DFT results

Task: estimate the ωB97M-V//r2SCAN+rVV10 result for the reaction Al* + 3 F* + Hacac(g) → Al vacancy + AlF2(acac)(g) + HF(g) at a top Al atom (originally bonded to 2 O and 2 F) on amorphous-phase Al₂O₃, θ(F) = 7.2 nm⁻² (1.11 nm² cell) (remark: r2SCAN+rVV10 missed its lab check on which materials etch; one patch of a glass that a learned potential made; the surface is metastable, as it has a lower form).
Answer: overall reaction energy per atom removed 1.94 eV

Q: What does RPBE//r2SCAN+rVV10 give for the reaction Mg* + 2 F* + CH3OH(g) → Mg vacancy + MgF(OCH3)(g) + HF(g) at a top Mg atom (originally bonded to 5 F) on MgF2(110) (1.58 nm² cell) (remark: r2SCAN+rVV10 missed its lab check on which materials etch)?
A: The overall reaction energy per atom removed is 5.08 eV.

Q: What does r2SCAN+rVV10 give for the reaction Zr* + 4 F* + 3 HBr(g) → Zr vacancy + ZrFBr3(g) + 3 HF(g) at a top Zr atom (originally bonded to 6 F) on ZrF₄ (β polymorph), (100) surface (1.54 nm² cell) (remark: this method missed its lab check on which materials etch)?
A: The overall reaction energy per atom removed is 3.98 eV.

Q: What does rev-vdW-DF2//r2SCAN+rVV10 give for the etch reaction MgCl2(s) + 2 HBr(g) → MgBr2(g) + 2 HCl(g) of bulk crystalline MgCl₂ [R-3m] (remark: only r2SCAN+rVV10 has a lab check's verdict)?
A: The overall reaction energy per atom removed is 2.26 eV.

Q: What does HSE06-D3(BJ)//r2SCAN+rVV10 give for the reaction Ga* + 3 F* + 2 Sn(acac)2(g) → GaF(acac)2(g) + 2 SnF(acac)(g) at the added Ga atom (originally bonded to 6 F) on (01-12) GaF₃ with one additional GaF₃ unit (2.01 nm² cell) (remark: r2SCAN+rVV10 missed its lab check on which materials etch)?
A: The overall reaction energy per atom removed is 0.97 eV.

Task: estimate the HSE06-D3(BJ)//r2SCAN+rVV10 result for the reaction Zr* + 4 F* + 2 pyridine(g) → Zr vacancy + ZrF4(py)2(g) (py = pyridine) at a top Zr atom (originally bonded to already come out onto the surface, 6.4 Å from its site, and has 6 F) on fluorinated (-111) facet of m-ZrO₂ carrying 18.0 F per square nanometre (in a rebuilt form of the surface, 1.33 nm² cell) (remark: not checked against measurements; the surface has many rebuilt forms, and lower ones may exist; the surface is metastable, as it has a lower form).
Answer: overall reaction energy per atom removed 0.44 eV

Q: What does rev-vdW-DF2//r2SCAN+rVV10 give for the etch reaction Ni(s) + 2 Hhfac(g) → Ni(hfac)2(g) + H2(g) of bulk nickel [Fm-3m] (remark: only r2SCAN+rVV10 has a lab check's verdict; a structure isn't fully relaxed; another spin state is close in energy)?
A: The overall reaction energy per atom removed is 0.35 eV.

Q: What does r2SCAN+rVV10 give for the reaction In* + 3 HCl(g) + TMEDA(g) → In vacancy holding 3 H + InCl3(TMEDA)(g) (TMEDA = tetramethylethylenediamine) at a top In atom (originally bonded to 5 O) on In₂O₃ (bixbyite), (111) surface, no adsorbates (1.78 nm² cell) (remark: not checked against measurements; the last uptake includes an O atom's return to its site)?
A: The overall reaction energy per atom removed is -3.32 eV.